Calculations on the reaction Al-O + H2O → Al-OH + H-O of one molecule with one Al-O bond in amorphous Zr2Al2O7 (at one 2.08 Å bond picked as typical, with the attacked Al bonded to 5 O, and the leaving O to 2 Al and 2 Zr at angles of 91°, 94° and 109° to the bond, in the product) with r2SCAN+rVV10 (remark: a learned potential made the glass; other bonds change too) yield a distance from the attacked Al to the leaving O of 3.06 Å, a distance from the attacked Al to the molecule's O of 1.91 Å, a distance from the molecule's O to the transferred H of 3.77 Å and a distance from the leaving O to the transferred H of 0.98 Å.

Calculations on the reaction Al-O + CH3OH → Al-OCH3 + H-O of one molecule with one Al-O bond in amorphous phase of Al₂O₃ (pre-reactive complex, one site selected for low ETS: d(Al–O) = 1.73 Å, CN(attacked Al) = 4 O, CN(leaving O) = 3 Al, angles to the bond 127° and 134°) with r2SCAN+rVV10 (remark: a learned potential made the glass; other bonds change too) yield a distance from the attacked Al to the leaving O of 1.72 Å, a distance from the attacked Al to the molecule's O of 2.87 Å, a distance from the molecule's O to the transferred H of 1.02 Å and a distance from the leaving O to the transferred H of 1.56 Å.

Calculations on the reaction Al-O + HF → Al-F + H-O of one molecule with one Al-O bond in amorphous phase of Al₂SiO₅ (in the product state for one representative 1.75 Å Al–O bond, attacked Al initially coordinated by 4 O, leaving O by 3 Al at 93° and 146° to that bond) with r2SCAN+rVV10 (remark: a learned potential made the glass; other bonds change too) yield a distance from the attacked Al to the leaving O of 3.08 Å, a distance from the attacked Al to the molecule's F of 1.74 Å, a distance from the molecule's F to the transferred H of 3.20 Å and a distance from the leaving O to the transferred H of 0.98 Å.